Simulation summary

DFT (PBEsol) run on GaAlN2 [Pm], +1.2% biaxial strain in the (010) plane finished: E_strained − E_unstrained = 3.754 meV/atom, average in-plane stress (tensile positive) = 4.692 GPa
MACE-MPA-0 (machine-learned potential) run on Al2PAs [R3m], -0.5% uniaxial strain along [0001] finished: E_strained − E_unstrained = 0.228 meV/atom, tension-positive uniaxial stress = -0.666 GPa
GFN1-xTB (tight binding) run on GeSi5 [I-4m2], -2.25% biaxial strain in the (001) plane finished: E_strained − E_unstrained = 9.484 meV/atom, average in-plane stress (tensile positive) = -3.091 GPa
SevenNet-l3i5 (machine-learned potential) run on In2GaSb3 [P3m1], -3% uniaxial strain along [0001] finished: E_strained − E_unstrained = 4.074 meV/atom, tension-positive uniaxial stress = -1.241 GPa
DFT (PBEsol) run on CdZn3S2Te2 [Cmm2], +1% biaxial strain in the (010) plane finished: E_strained − E_unstrained = 1.343 meV/atom, average in-plane stress (tensile positive) = 0.987 GPa
PBEsol+D3(BJ) run on Na2CO3 [C2/m], +1.5% biaxial strain in the (001) plane, other dimensions held finished: E_strained − E_unstrained = 2.408 meV/atom, average in-plane stress (tensile positive) = 2.210 GPa
DFT (PBEsol) run on Cs2PbSnI6 [P4/m], -2% biaxial strain in the (001) plane finished: E_strained − E_unstrained = 4.232 meV/atom, average in-plane stress (tensile positive) = -0.749 GPa
EAM (force field) run on Fe2CoPtNi8 [Amm2], -1.2% uniaxial strain along [001] finished: E_strained − E_unstrained = 1.070 meV/atom, tension-positive uniaxial stress = -2.627 GPa
revPBE run on MgZnF4 [Cmmm], -0.75% biaxial strain in the (001) plane finished: E_strained − E_unstrained = 0.607 meV/atom, average in-plane stress (tensile positive) = -1.094 GPa
MEAM (force field) run on Ni2Cu5 [R-3m], +1.2% biaxial strain in the (0001) plane finished: E_strained − E_unstrained = 3.055 meV/atom, average in-plane stress (tensile positive) = 3.410 GPa
CHGNet 0.3.0+D3(BJ) (machine-learned potential) run on Li4TaCo3O8 [R-3m], -1.5% uniaxial strain along [0001] finished: E_strained − E_unstrained = 0.571 meV/atom, tension-positive uniaxial stress = -1.395 GPa
Stillinger-Weber (force field) run on Mo3S4Te2, freestanding sheet, +1.6% uniaxial strain along a shortest lattice vector, other dimensions held finished: E_strained − E_unstrained = 2.016 meV/atom, σ_2D (uniaxial, tensile positive) = 1.290 N/m